When AuCu$_2$In in P$\bar{3}$m1, trigonal is calculated with PBEsol, the elastic Debye temperature is 184.8 K.
When AlB2-type hafnium diboride in P6/mmm, hexagonal is calculated with PBEsol, the elastic Debye temperature is 726.6 K. As measured, it has a Debye temperature of 550 K.